DFT results

Q: What does DFT-r2SCAN give for RaZnH4 [Pnma]?
A: The dNN(Zn–H) is 1.63 Å and the dNN(Ra–H) is 2.81 Å.

Task: estimate the DFT-r2SCAN result for Na2YTiS4 [P2/m].
Answer: average Na Bader charge 0.86 e, average Y Bader charge 2.01 e, average Ti Bader charge 1.74 e and average S Bader charge -1.37 e

Q: What does DFT-r2SCAN give for Ca2HfO4 [Pbca]?
A: The electron density-of-states effective mass is 0.99 m_0, the NC (300 K) is 2.5e+19 cm^-3, the energy offset of the second conduction band from the first is 0.13 eV, the effective mass (holes) is 6.5 m_0, the mh* (DOS) is 18 m_0 and the hole effective density of states (Nv) at room temperature is 1.9e+21 cm^-3.

Task: estimate the DFT-r2SCAN result for Ca3Ag2Au4 [C2/m].
Answer: reflectivity at 450 nm 58 %, reflectivity at 550 nm 62 %, reflectivity at 633 nm 58 % and reflectivity at 650 nm 57 %